{"compound": "LaN", "space_group": "#194", "method": "RPA@r2SCAN", "energy relative to the wurtzite structure [meV/atom]": 273.7}
{"compound": "WSi", "space_group": "#198", "method": "MS1", "density of states within about 0.2 eV of the Fermi level [states/eV per atom]": 0.555}
{"compound": "L21 MnCo2Al", "method": "r2SCAN", "mean Fermi velocity [10⁵ m/s]": 1.817, "spin polarisation near the Fermi level [%]": 29.97, "largest spin moment on one atom [μB]": 2.918}
{"compound": "In2Ga2N3As", "space_group": "Pmm2", "system": "+2.4% biaxial strain in the (010) plane", "method": "PBEsol", "volume [Å³ per atom]": 16.3}